DFT results

## C1 Ga2 Ti6 (P6̄2m)
r2SCAN+SOC results
atomic volume: 15 Å^3/atom